Calculated properties

## CsGeFBr2 [P2_1/m]
vdW-DF2 results
energy of formation: -1.87 eV per atom

## BaSr3Ag4Se6 [Cm]
SevenNet-0 (machine-learned potential) results
energy of formation: -1.21 eV per atom

## NbCo2Ti [Fm-3m]
r2SCAN results
energy of formation: -0.27 eV per atom

## BaInGaTe4 [P-42m]
LDA results
remark: doubtful: it includes the strain energy of another functional's geometry
energy of formation: -0.72 eV per atom

## YScO3 [Pnma]
SevenNet-l3i5 (machine-learned potential) results
energy of formation: -3.53 eV per atom

## Mg4STe3 [Pmm2]
SevenNet-0 (machine-learned potential) results
energy of formation: -1.01 eV per atom

## ScNbO4 [I4_1/a]
PBEsol results
energy of formation: -3.13 eV per atom

## LiGaSe2 [P-4m2]
HSE06 results
energy of formation: -1.03 eV per atom

## GaAl4P4Sb [R3m]
PBEsol+D3(BJ) results
remark: doubtful: it includes the strain energy of another functional's geometry
energy of formation: -0.33 eV per atom

## Ti4N3 [Cmmm]
MS-PBEl results
remark: doubtful: it includes the strain energy of another functional's geometry
energy of formation: -1.53 eV per atom

## KAsF4 [C2]
LDA results
remark: doubtful: it includes the strain energy of another functional's geometry
energy of formation: -2.58 eV per atom

## MgHg3Se3Te [P3m1]
HSE06 results
energy of formation: -0.56 eV per atom

## SnGeS4 [Cmmm]
r2SCAN results
energy of formation: -0.18 eV per atom

## Sr4Pt [P2/m]
GAM results
energy of formation: -0.26 eV per atom

## MgYCuZn [F-43m]
optB88-vdW results
remark: doubtful: it includes the strain energy of another functional's geometry
energy of formation: -0.34 eV per atom

## Mg3ZnNi2In3 [P-62m]
optPBE-vdW results
energy of formation: -0.08 eV per atom

## YRu2Ga2B [P4/mmm]
HSE06 results
remark: doubtful: it includes the strain energy of another functional's geometry
energy of formation: -0.75 eV per atom

## Li2NbSbO6 [R-3]
PBEsol results
energy of formation: -2.16 eV per atom

## BaCa2Ag [P4/mmm]
vdW-DF-cx results
energy of formation: -0.13 eV per atom

## CsRbCa2As2 [P4mm]
LDA results
energy of formation: -1.01 eV per atom

## Si2MoVN4 [P3m1]
LAK results
remark: doubtful: it includes the strain energy of another functional's geometry
energy of formation: -0.47 eV per atom

## RuSi [Pnma]
HSE06 results
remark: doubtful: it includes the strain energy of another functional's geometry
energy of formation: -0.72 eV per atom
measured: RuSi (phase not stated): formation enthalpy = -84.098 kJ/mol

## Hf2PdCu3 [P4mm]
HSE06 results
remark: doubtful: it includes the strain energy of another functional's geometry
energy of formation: -0.36 eV per atom

## Hg8SeTe7 [P-42m]
PBEsol results
energy of formation: -0.15 eV per atom